Computed values

hexagonal boron nitride, C dopant on a N site next to a C dopant on a N site, at the measured lattice, charge +1, spin 1/2, about C2v symmetry, nucleus: B with 2 N at 1.42 to 1.44 Å and 1 C at 1.54 Å, 1.54 Å from the atom with the most spin, mean of 2 alike by r2SCAN on HSE06 geometries (remark: in a test radical the isotropic part was over 25% off the all-electron value) -> ¹¹B Fermi contact term A_iso -13.6 MHz, A_dip(¹¹B) (A∥ = A_iso + 2A_dip) 0.55 MHz